First-principles data

AsH₃Ni₂O₆ in Cm
functional: r2SCAN+rVV10, at 0 K, by one route
spontaneous polarisation: 36.9 μC/cm²

K₂O₃PbSn in P2₁
functional: PBEsol, at 0 K, by one route
spontaneous polarisation: 4.5 μC/cm²

I₃P in P6₃
functional: r2SCAN+rVV10, at 0 K, by one route
spontaneous polarisation: 52.4 μC/cm²

Cl₃Tl in I4/mmm
functional: r2SCAN+rVV10, at 0 K, by one route
spontaneous polarisation: 0.0 μC/cm²

INbO₂ in Ama2
functional: r2SCAN+rVV10, at 0 K, by one route
spontaneous polarisation: 33.9 μC/cm²

Na₂Nb₃O₉Rb in Pmc2₁
functional: r2SCAN+rVV10, at 0 K, by one route
spontaneous polarisation: 51.6 μC/cm²

ZrSn2F8 in C2/m
functional: r2SCAN+rVV10, at 0 K, by one route
spontaneous polarisation: 0.0 μC/cm²

F₃KPb in R3c
functional: r2SCAN, at 0 K, by one route
spontaneous polarisation: 4.4 μC/cm²

BLiS₄Zn₂ in Pmn2₁
functional: r2SCAN, at 0 K, by one route
spontaneous polarisation: 68.2 μC/cm²

Al₄CrH₅O₁₀ in Pnma
functional: r2SCAN+rVV10, at 0 K, by one route
spontaneous polarisation: 0.0 μC/cm²

KNaO₃Sn₂ in P1
functional: PBEsol, at 0 K, by one route
spontaneous polarisation: 2.3 μC/cm²

2H-LiNbSe2 in P63/mmc
functional: r2SCAN+rVV10, at 0 K, by one route
spontaneous polarisation: 0.0 μC/cm²

BiAlO3 in P4mm
functional: PBEsol, at 0 K, by one route
spontaneous polarisation: 134.2 μC/cm²

CuS₄ScZn₂ in R3m
functional: r2SCAN, at 0 K, by one route
spontaneous polarisation: 10.8 μC/cm²

BrClNbO in C2
functional: vdW-DF-cx, at 0 K, by one route
spontaneous polarisation: 20.3 μC/cm²

AlSnF5 in P4
functional: r2SCAN, at 0 K, by one route
spontaneous polarisation: 45.1 μC/cm²